[B2GP-PLYP-D3(BJ)//ωB97X-D3(BJ)] gaseous Ru(CO)4(PH3), name: tetracarbonyl(phosphine)ruthenium (remark: not checked against measurements): vertical ionization energy = 8.17 eV, adiabatic ionization energy = 7.32 eV